DFT results

Task: estimate the HISS result for an interstitial O2 molecule in amorphous InGaZnO4 of low density (4.75 g/cm³) (at a site beside a void where it rests at charge 0 as a triplet O2 molecule, with O bonded to no metal, and O bonded to Zn at 2.45 Å) (remark: a learned potential made the glass; not checked against measurements, and a related check on crystals missed; one site in one model; includes a lasting rearrangement of the glass).
Answer: effective correlation energy U 0.76 eV

Task: estimate the DD-RSH-CAM result for interstitial Cr in ZrO2 [P42/nmc] (remark: a lower state may be missing; this method missed its lab check on levels).
Answer: zero-phonon transition energy for electron capture by the q = +4 defect 4.77 eV, reorganisation energy λ for electron capture by a centre of charge +4 1.68 eV, average phonon energy ⟨ħω⟩ for electron trapping at a defect of charge +4 52 meV, lower-bound Huang-Rhys factor for capture of an electron by the defect with charge +4 32.2, classical electron capture barrier for charge state +4 1.41 eV and photoluminescence peak energy for radiative recombination of a conduction-band electron with the defect in charge state +4 3.08 eV

Task: estimate the r2SCAN+rVV10 result for a free-standing HfO<sub>2</sub> slab (parent phase: polar orthorhombic Pca21, orientation: (010), cation layers: 8) (polar axis: c, adsorbed H<sub>2</sub>O: 2 per face, cell area: 26 Å²) (remark: the same calculation in HSE06 missed its lab check; sensitive to the arrangement of H; the k-mesh can miss a band edge).
Answer: IE from the bulk valence band edge (two-face mean) 7.26 eV

Task: estimate the transition-state theory on rev-vdW-DF2//r2SCAN+rVV10 result for the reaction MoO2Cl2 → MoO2Cl* + Cl* (dissociative adsorption) on bare Cu(100) (1.01 nm² cell) (remark: r2SCAN+rVV10 missed its lab check on barriers).
Answer: log k (base 10, s⁻¹) referenced to the adsorbed state, T = 100 °C 11.3, log k (base 10, s⁻¹) referenced to the adsorbed state, T = 200 °C 11.6, log k (base 10, s⁻¹) referenced to the adsorbed state, T = 300 °C 11.7 and log k (base 10, s⁻¹) referenced to the adsorbed state, T = 400 °C 11.9

Q: What does LAK on r2SCAN geometries give for 4H-SiC (space group P6₃mc) with 1.56% of the C atoms replaced by Ge (7.6×10²⁰ cm⁻³) (neutral impurity under periodic boundary conditions, cubic-like (k) site surrounded by 4 Si, site-symmetry group 3m, cell held at the undoped r2SCAN lattice, without spin-orbit coupling) (remark: not checked against measurements; another form is close in energy, and other methods may prefer it)?
A: The ratio of free-carrier concentration in the host bands to dopant concentration is 0.00.

Task: estimate the r2SCAN result for an Y<sub>Si</sub> center in zinc-blende Si<sub>0.5</sub>Ge<sub>0.5</sub> (chemically ordered alloy, total spin moment of 0 μ_B in the +1 charge state and 1 μ_B in the 0 charge state) (remark: such energies were too low in their lab check).
Answer: classical (Franck-Condon) emission energy for radiative electron capture at charge +1 0.61 eV and vertical absorption energy for exciting a valence band electron to the defect at charge +1 0.16 eV

Q: What does r2SCAN+rVV10 give for the reaction Ti-O + H2O → Ti-OH + H-O of one molecule with one Ti-O bond in amorphous TiSi2O6 (at one 1.75 Å bond picked for a low transition state, with the attacked Ti bonded to 4 O, and the leaving O to 2 Ti at an angle of 99° to the bond, at the transition state) (remark: a learned potential made the glass; other bonds change too; the attacked bond doesn't fully break)?
A: The Bader charge on the attacked Ti atom is 2.25 e, the leaving O Bader charge is -1.17 e, the Bader charge on the O atom of the molecule is -1.30 e and the Bader charge of the transferred hydrogen is 0.65 e.

Q: What does transition-state theory on HSE06-D3(BJ)//r2SCAN+rVV10 give for the reaction [C2H6N]* + MoCl5 → Cl* + [C2H6N]MoCl4 at a full inhibitor layer of (dimethylamino)trimethylsilane (bound by SiMe3(NMe2) → SiC3H9* + C2H6N*; 0.7 per nm²) on dried a-SiO<sub>2</sub> with strained, exposed Si sites and 1.4 free OH/nm² (A = 1.45 nm², P = 10 Pa) (remark: not checked against measurements; one patch of a glass that a learned potential made; the slab has a lower form; with estimated vibrations)?
A: The log10 of net reaction events per site per second at 250 °C, disregarding competing reactions is -7.8, the log10 of net reaction events per site per second at 400 °C, disregarding competing reactions is -6.3 and the log10 of net reaction events per site per second at 550 °C, disregarding competing reactions is -5.3.

Q: What does r2SCAN give for YNiAl<sub>3</sub> [No. 62] (r2SCAN cell and atomic positions, with c > a > b)?
A: The resistivity–mean free path product for transport along a, constant-λ approximation is 31.4 ×10⁻¹⁶ Ω m², the ρ₀λ product along b (constant mean free path approximation) is 9.88 ×10⁻¹⁶ Ω m², the (ρ₀λ)_c, constant mean free path is 42.7 ×10⁻¹⁶ Ω m² and the product of bulk resistivity and electron mean free path ρ<sub>0λ</sub> (constant λ, conductivity averaged over directions) is 19.2 ×10⁻¹⁶ Ω m².

Q: What does optB88-vdW//r2SCAN+rVV10 give for the reaction Ru(EtCp)2 → C14H17Ru* + H* (by C-H scission; Ru(EtCp)2 = bis(ethylcyclopentadienyl)ruthenium) at a full inhibitor layer of bis(dimethylamino)dimethylsilane (bound by SiMe2(NMe2)2 → SiC6H17N2* + ½ H2; 2.0 per nm²), less one molecule per cell, on bare Mo(110) surface (cell footprint 1.54 nm²) (remark: not checked against measurements; an unconfirmed saddle; the inhibitors move aside, over an unknown barrier)?
A: The E<sub>TS</sub> − E(separated reactants) is -2.13 eV and the transition-state energy difference between the inhibited and uninhibited surfaces (inhibited − uninhibited, each at its best site) is 0.36 eV.

Task: estimate the r2SCAN molecular dynamics result for a primary knock-on arsenic atom in GaAs [No. 216] (PKA bonded to 4 Ga, 144-atom supercell, T = 0 K, recoil about 3° off [100] and 52° from the direction to a bonded neighbor, impact parameter 1.9 Å with the Ga atom 4.3 Å ahead) (remark: not checked against measurements).
Answer: displacement threshold energy E<sub>d</sub> for creating a stable defect of any kind 12.5 eV and displacement threshold T<sub>d</sub> for generating any Frenkel pair 12.5 eV

Task: estimate the r2SCAN result for an O atom (bonded to 4 Zn; 3.66 Å from the defect) at interstitial H (charge -1; as a hydroxyl; nearest metals Zn at 2.3 Å, Zn at 2.4 Å, Zn at 2.5 Å, Zn at 2.7 Å and Zn at 2.9 Å) in amorphous In-Zn-O with In:Zn = 1:3 (remark: not checked against measurements; a learned potential made the glass; it may ionize in a larger cell; metals trap two of the electrons, and in HSE06 such forms are almost never as stable as charge +1; includes a lasting rearrangement of the glass; without the cell's charged background, about 0.2 eV higher per unit of positive charge; with the core hole its sign may differ).
Answer: initial-state O 1s core-level shift (CLS) from the mean O binding energy in the defect-free film -0.21 eV and initial-state ΔBE(O 1s) vs. the same atom without the defect 0.07 eV

Task: estimate the B3LYP-D4/C-PCM with no outer waters result for [Pt(C<sub>3</sub>H<sub>4</sub>N<sub>2</sub>)(H<sub>2</sub>O)<sub>3</sub>]²⁺ dissolved in water (square planar, singlet, ligand bound by 1 ring N, protonated at ring N; ligand, in any protonation state: pyrazole).
Answer: bond distance d(O–H) for the H with the most positive atomic charge 0.976 Å, vibrational zero-point energy 397.6 kJ mol⁻¹ and Pt coordination number 4

Q: What does rev-vdW-DF2//r2SCAN+rVV10 give for an inhibitor layer of bis(dimethylamino)dimethylsilane (bound by SiMe2(NMe2)2 + H* → SiC4H12N* + C2H7N) on a-Al<sub>2</sub>O<sub>3</sub> with an OH site density of 7.2 sites/nm² (cell footprint 1.11 nm²) (remark: r2SCAN+rVV10 missed its lab check on layers' densities and losses; one patch of a glass that a learned potential made; the full layer is bonded otherwise than a lone molecule; the slab has a lower form)?
A: The number of molecules per unit area at saturation (until sites run out or further molecules gain over 0.6 eV less than the first) is 1.8 molecules per nm².

Q: What does DD-r2SCAN give for Ru on Si's site in 4H-SiC [P63mc] (in its lowest form at each charge) (remark: not checked against measurements)?
A: The lowest principal value of the force dipole tensor at defect charge q = -1, Fermi level at the top of the valence band (positive when it dilates the crystal) is 5.7 eV, the second-largest principal value of the elastic dipole tensor P<sub>ij</sub> at q = -1 with the Fermi level at the valence band edge (positive sign for expansion) is 5.7 eV and the maximum principal elastic dipole, charge -1, E<sub>F</sub> − E<sub>VBM</sub> = 0 (positive for expansion) is 16.2 eV.

Task: estimate the transition-state theory on PBE0-D3(BJ) with Lindemann falloff result for the gas-phase reaction Co(EtCp)2 → Co + [CH3][CH2][C]1[CH][CH][CH]([CH]2[CH][CH][CH][C]2[CH2][CH3])[CH]1 (remark: the same calculation in ωB97M-V missed its lab check on main-group rates; the saddle lies below the separated products; a ground state's spin is unsure; a bond opens before this saddle, over an unknown barrier; the products need a change of spin).
Answer: log k upper limit (base 10, k in s⁻¹) at 300 °C and 100 Pa N<sub>2</sub> -18.0

Task: estimate the transition-state theory on rev-vdW-DF2//r2SCAN+rVV10 result for the reaction [C4H7O]* + Ru(chd)(CO)3 → [C4H7O]Ru(chd)(CO)2* + CO (Ru(chd)(CO)3 = tricarbonyl(1,3-cyclohexadiene)ruthenium) at a full inhibitor layer of butanal (bound by butanal → C4H7O* + ½ H2; 5.6 per nm²) on clean (100) surface of TiN (A = 1.78 nm², P = 10 Pa) (remark: not checked against measurements; from a constrained structure, not a true saddle; its electronic state is in doubt; the final products' energy is unknown; with estimated vibrations).
Answer: log10 of net reaction events per site per second at 150 °C, disregarding competing reactions -56.8, log10 of net reaction events per site per second at 250 °C, disregarding competing reactions -46.5 and log10 of net reaction events per site per second at 350 °C, disregarding competing reactions -39.5

Q: What does rev-vdW-DF2//r2SCAN+rVV10 give for initially clean NiAl(110) after adsorption of 4.3 Cl atoms per nm² (simulation cell with a 0.92 nm² cross-section parallel to the surface) (remark: r2SCAN+rVV10 missed its lab check on level shifts)?
A: The work function is 4.99 eV and the work function change relative to the unmodified surface is 0.10 eV.

Task: estimate the ωB97M-V//ωB97X-D3(BJ) result for gaseous WO(OH)⁻ (anion of: hydroxooxotungsten) (remark: a ground state's spin is unsure).
Answer: multiplicity of the electronic ground state 3

Task: estimate the ωB97M-V//ωB97X-D3(BJ) result for the gas-phase dissociation Hguan → CH3CHNC(N(CH3)2)NHCH(CH3)2 + CH3 (parent molecule: N,N'-diisopropyl-N'',N''-dimethylguanidine) (remark: not checked against measurements).
Answer: BDE at 0 K 3.25 eV

Task: estimate the transition-state theory on r2SCAN+rVV10 result for the reaction Ru(dmbd)(CO)3 → Ru(dmbd)(CO)2* + CO* (Ru(dmbd)(CO)3 = tricarbonyl(2,3-dimethylbutadiene)ruthenium) at a full inhibitor layer of trimethoxy(propyl)silane (bound by Si(nPr)(OMe)3 → SiC6H15O3* + ½ H2; 1.9 per nm²), less one molecule per cell, on bare Ru(0001) (1.57 nm² cell, gas at 10 Pa) (remark: not checked against measurements; from a constrained structure, not a true saddle; with estimated vibrations).
Answer: log10 of the back-reaction rate constant in s⁻¹ at 250 °C 10.9 and log10 of the reaction probability at 250 °C 0.0

Q: What does ωB97X-D3(BJ) give for gaseous SF2Br (name: bromodifluorosulfur)?
A: The centre-to-ligand S–F distance is 1.682 Å, the interatomic distance d(S-Br) is 2.160 Å, the bond angle ∠(Br–S–F) is 90 deg and the θ(F–S–F) is 162 deg.

Task: estimate the PBE0-D3(BJ)//ωB97X-D3(BJ) result for the gas-phase ion-pair formation e⁻ + Hf(vinyl)4 → Hf(vinyl)3⁺ + C2H3⁻ + e⁻ (remark: not checked against measurements).
Answer: thermochemical threshold E<sub>th</sub>(0 K) 8.70 eV

Task: estimate the RPBE result for Pd at the coincidence interface of Cu(111) with N-terminated TiN(111) (one solute atom per 0.66 nm², matched at 4:3 surface cells, rotated by 30°, TiN strained by -2.4% and -2.4%) (remark: the same calculation in r2SCAN missed its lab check; an idealized interface, with no sites tried inside the TiN).
Answer: effect of solute on work of separation, per solute atom, Rice-Wang (positive = cohesion-enhancing, negative = embrittling), Cu-side fracture surface carrying the solute -0.10 eV